DFT results

Q: What does r²SCAN give for rhombohedral ScGaF₆ (space group #148)?
A: The density is 3.55 g/cm³, the energy above competing phases is -6 meV/atom and the cohesive energy is 5.10 eV/atom.

Task: estimate the r²SCAN result for stillwellite-type lanthanum borogermanate (space group #144).
Answer: density 5.15 g/cm³, energy above competing phases -5 meV/atom and cohesive energy 6.30 eV/atom

Q: What does r²SCAN give for ZrTaTcOs (space group F-43m)?
A: The density is 13.97 g/cm³, the energy above competing phases is 21 meV/atom, the cohesive energy is 7.59 eV/atom and the states at Fermi level is 0.20 per eV per atom.

Experimentally, YCuSe2 (trigonal, P-3) has a density of 5.57 g/cm³ (X-ray).
Q: What does r²SCAN give for YCuSe2 (space group P3m1)?
A: The density is 5.58 g/cm³, the energy above competing phases is 12 meV/atom and the cohesive energy is 4.69 eV/atom.

Q: What does r²SCAN give for monoclinic MgBCH (space group #13)?
A: The density is 2.09 g/cm³, the energy above competing phases is 18 meV/atom and the cohesive energy is 4.69 eV/atom.

Q: What does optB86b-vdW give for tetragonal TlHgF (space group #99)?
A: The density is 8.99 g/cm³ and the energy above competing phases is 124 meV/atom.

As measured, CaZn (Cmcm) has a density of 3.23 g/cm³ (CrB type, X-ray density, X-ray diffraction).
Task: estimate the r²SCAN result for CaZn (space group Cmcm).
Answer: density 3.35 g/cm³, energy above competing phases -4 meV/atom, cohesive energy 2.03 eV/atom and states at Fermi level 0.75 per eV per atom

Q: What does r²SCAN give for Rb3Lu2(PO4)3 (space group C2/c)?
A: The density is 4.84 g/cm³, the energy above competing phases is 56 meV/atom and the cohesive energy is 5.63 eV/atom.